Simulation summary

With r2SCAN, we obtain for an In atom (bonded to 5 O; to 6 O without the defect; 2.55 Å from the defect) at an O vacancy (charge +2; the missing O was bonded to 1 In and 3 Zn; nearest metals Zn at 2.4 Å, Zn at 2.4 Å, Zn at 2.4 Å, In at 2.6 Å and Zn at 3.1 Å) in amorphous mixed oxide of indium, gallium and zinc in the atomic proportions 1:1:4 (remark: such values missed their lab check, which had only other elements; a learned potential made the glass; includes a lasting rearrangement of the glass; the sign means little, as η is near 1) a quadrupole coupling C_Q of ¹¹⁵In of 150 MHz and a field-gradient asymmetry η of 0.90.

With rev-vdW-DF2//r2SCAN+rVV10, we obtain for the etch step (*Si)2(*SiH)SiH + H2O(g) + H2O(g) → (*Si)2(*SiH)Si(OH) + H2(g) + H2O(g) (H2O replacing H, with a second H2O as the proton's relay) on Si(100)-(2×1), with one H on each dimer atom (1.18 nm² cell) (remark: not checked against measurements) a co-adsorption energy of both molecules before reaction (negative if bound) of -0.56 eV, a reaction energy (from the separated reactants to the separated products) of -0.58 eV, a reaction energy (from the separated reactants to the adsorbed products, before desorption) of -1.02 eV and a desorption energy of both gaseous products of 0.44 eV.